First-principles data

| formula | space group | method | remark | result |
|---|---|---|---|---|
| BaBiO$_{2}$I | I4mm, No. 107 | DFT-PBEsol | - | hole mass (harmonic mean over directions) 1.663 m_e; shear modulus (Hill average) 22.54 GPa; Young's modulus (Hill average) 57.12 GPa; elastic constant C11 93.14 GPa; elastic constant C12 38.82 GPa |
| CdScGaSe$_{2}$Te$_{2}$ | C2, No. 5 | DFT-PBEsol | doubtful | hole mass (harmonic mean over directions) 1.282 m_e |
| KRb2InCl6 | R-3 | MGGAC | doubtful | hole mass (harmonic mean over directions) 3.389 m_e |
| Mg$_{3}$STe$_{2}$ | Imm2, No. 44 | DFT-PBEsol | - | hole mass (harmonic mean over directions) 0.687 m_e; shear modulus (Hill average) 13.42 GPa; Young's modulus (Hill average) 36.37 GPa; Poisson's ratio (Hill average) 0.355; longitudinal speed of sound in a polycrystal 4.188 km/s |
| PtSBr$_{2}$ | P2$_{1}$/m, No. 11 | r2SCAN+rVV10 | - | hole mass (harmonic mean over directions) 1.226 m_e |
| Sr$_{2}$HgO$_{3}$ | R-3m, No. 166 | DFT-PBEsol | - | hole mass (harmonic mean over directions) 1.178 m_e; shear modulus (Hill average) 17.54 GPa; Young's modulus (Hill average) 48.76 GPa; elastic constant C11 102.1 GPa; elastic constant C12 44.44 GPa |
| AgBO$_{2}$ | C2/c, No. 15 | r2SCAN+rVV10 | - | hole mass (harmonic mean over directions) 1.921 m_e; energy relative to the C2/m structure -3.25 meV/atom |
| CsRbCa2As2 | P4mm | DFT (r2SCAN) | - | hole mass (harmonic mean over directions) 0.985 m_e |
| Pb4SnS3Te2 | Imm2 | DFT (r2SCAN) | doubtful: the cells may differ in a second way, such as a distortion that only some of them made, so their differences needn't come from the stated change | hole mass (harmonic mean over directions) 0.119 m_e; highest zone-centre vibration of the computed cell 214.2 cm⁻¹ |
| ordered Ba$_{0.5}$Sr$_{0.5}$CaLa$_{2}$O$_{5}$ | I422, No. 97 | DFT-PBEsol | - | hole mass (harmonic mean over directions) 3.558 m_e |
| Zn$_{3}$Se$_{2}$Te | P3m1, No. 156 | PBEsol+D3 | - | hole mass (harmonic mean over directions) 0.263 m_e |
| Ba3RaF8 | Pm-3m | DFT-PBEsol | - | hole mass (harmonic mean over directions) 2.854 m_e; shear modulus (Hill average) 25.00 GPa; Young's modulus (Hill average) 65.88 GPa; highest zone-centre vibration of the computed cell 316.9 cm⁻¹; energy of mixing from RaF2 and BaF2 in the Fm-3m structure 2.431 meV/atom; Poisson's ratio (Hill average) 0.318 |
| Pb3Ge2Se2Te3 | Imm2 | DFT (r2SCAN) | doubtful | hole mass (harmonic mean over directions) 0.297 m_e |
| ordered K$_{1.5}$Rb$_{0.5}$PdH$_{2}$ | Amm2, No. 38 | DFT (LDA) | - | hole mass (harmonic mean over directions) 1.270 m_e |
| La$_{4}$O$_{4}$TeS | Cmmm, No. 65 | DFT (r2SCAN) | - | hole mass (harmonic mean over directions) 0.708 m_e |
| ordered KTe$_{0.5}$Se$_{1.5}$ | Cc, No. 9 | DFT (LDA) | doubtful | hole mass (harmonic mean over directions) 1.533 m_e |
| InGaS$_{3}$ | P2$_{1}$/m, No. 11 | DFT (LDA) | doubtful | hole mass (harmonic mean over directions) 0.714 m_e |
| MgCdZn2S4 | Cm | DFT-PBEsol | - | hole mass (harmonic mean over directions) 0.422 m_e; shear modulus (Hill average) 24.34 GPa; Young's modulus (Hill average) 65.24 GPa; highest zone-centre vibration of the computed cell 350.7 cm⁻¹; energy of mixing from CdZnS2 and MgZnS2 in the Cm structure 0.331 meV/atom; Poisson's ratio (Hill average) 0.340 |
| Cd$_{2}$MgS$_{2}$Te | Imm2, No. 44 | mBEEF | doubtful | hole mass (harmonic mean over directions) 0.471 m_e |
| Pb$_{2}$HgSn$_{2}$S$_{5}$ | R-3m, No. 166 | optB86b-vdW | doubtful: the gap is so narrow that the bands may be inverted | hole mass (harmonic mean over directions) 0.453 m_e |
| ordered Mg$_{0.5}$Cd$_{0.25}$Zn$_{0.25}$Te | Pmm2, No. 25 | WC | - | hole mass (harmonic mean over directions) 0.308 m_e |
| Tl$_{2}$TeCl$_{2}$Br$_{4}$ | I4/m, No. 87 | rMGGAC | - | hole mass (harmonic mean over directions) 2.787 m_e |
| AuGaSiSe$_{4}$ | I-4, No. 82 | DFT-PBEsol | - | hole mass (harmonic mean over directions) 0.268 m_e; shear modulus (Hill average) 19.41 GPa; Young's modulus (Hill average) 50.08 GPa; elastic constant C11 58.33 GPa; elastic constant C12 22.30 GPa |
| Ag$_{2}$InBS$_{4}$ | I-4, No. 82 | DFT-PBEsol | - | hole mass (harmonic mean over directions) 0.708 m_e; shear modulus (Hill average) 19.87 GPa; Young's modulus (Hill average) 54.99 GPa; elastic constant C11 100.8 GPa; elastic constant C12 68.76 GPa |